Calculated properties

vdW-DF-cx run on BaSrZn2O4 (space group Pmn21) finished: conduction-band effective mass = 0.31 mₑ
r2SCAN run on LaNaSeTe (space group R-3m) finished: conduction-band effective mass = 1.64 mₑ
PBEsol run on In2Te5 (space group I4/m) finished: conduction-band effective mass = 0.30 mₑ
SCAN+rVV10 run on Cs2KRbCa4Sb4 (space group I4mm) finished: conduction-band effective mass = 0.63 mₑ
SCAN+rVV10 run on AgCaSb (space group P63mc) (remark: doubtful: the gap is so narrow that the bands may be inverted) finished: conduction-band effective mass = 0.34 mₑ
r2SCAN run on MgPb4TeS3Se (space group Cm) finished: conduction-band effective mass = 0.24 mₑ
PBEsol run on ordered Cs0.5Rb0.5Mg0.25Cd0.75P (space group Fmm2) finished: conduction-band effective mass = 0.19 mₑ
MS0 run on N2SiSr (space group I-42d) finished: conduction-band effective mass = 1.07 mₑ
HSE06 run on AlSb2Tl (space group I-42d) finished: conduction-band effective mass = 0.02 mₑ
r2SCAN run on AsBr6Li2Na (space group R-3) (remark: doubtful) finished: conduction-band effective mass = 2.54 mₑ
PBEsol run on BeHg2TeSe2 (space group Cmc21) finished: conduction-band effective mass = 0.05 mₑ
r2SCAN run on ScBa2TaO6 (space group Amm2) (remark: doubtful: two programs disagree under PBEsol) finished: conduction-band effective mass = 0.68 mₑ
r2SCAN+D3(BJ) run on CF2Sc2 (space group P-3m1) finished: conduction-band effective mass = 0.63 mₑ
LDA run on ordered MgS0.8Se0.2 (space group I4/mmm) (remark: doubtful) finished: conduction-band effective mass = 0.33 mₑ
r2SCAN+D3(BJ) run on ordered Rb0.75K0.25H (space group Pm-3m) finished: conduction-band effective mass = 0.52 mₑ
r2SCAN run on Br2H2SSeTl4 (space group Pm) finished: conduction-band effective mass = 0.32 mₑ